Si(111), with one H on each top Si atom, etch step (*Si)GeH(OH)2 → *SiH + Ge(OH)2(g) (Ge(OH)2 leaving), 1.15 nm² cell by transition-state theory on HSE06-D3(BJ)//r²SCAN+rVV10 (remark: r2SCAN+rVV10 missed its lab check on barriers) → log10 k for crossing the barrier at 25 °C (k in s⁻¹) -16.5, log10 k for crossing the barrier at 250 °C (k in s⁻¹) -3.9, log10 k for crossing the barrier at 600 °C (k in s⁻¹) 2.8
OH-terminated α-cristobalite SiO2(101), 4.9 single SiOH/nm², reaction O-GaMe2* + H2O + H2O → O-GaMe(OH)* + CH4 + H2O (co-reactant's ligand exchange; following O-H* + GaMe3 → O-GaMe2* + CH4; the grafted Ga is bonded to one O and one OH of the surface), slab model with a 1.63 nm² lateral cell by transition-state theory on r²SCAN+rVV10 (remark: this method missed its lab check on barriers) → log10 of the rate constant in s⁻¹ from the adsorbed state at 100 °C -1.5, log10 of the rate constant in s⁻¹ from the adsorbed state at 200 °C 1.5, log10 of the rate constant in s⁻¹ from the adsorbed state at 300 °C 3.4, log10 of the rate constant in s⁻¹ from the adsorbed state at 400 °C 4.8
otherwise adsorbate-free Si(001)-(2×1), reaction Cl* + H* → HCl(g) (recombinative desorption) at facing atoms of two dimer rows (Ge-Cl and Ge-H), slab model with a 2.36 nm² lateral cell by transition-state theory on rev-vdW-DF2//r²SCAN+rVV10 (remark: r2SCAN+rVV10 missed its lab check on barriers; a state with two lone dangling bonds may have a lower, spin-polarized form; the products lie above the transition state) → log10 k (k in s⁻¹) at 400 °C 6.3, log10 k (k in s⁻¹) at 600 °C 8.0, log10 k (k in s⁻¹) at 800 °C 9.0, log10 k (k in s⁻¹) at 1000 °C 9.7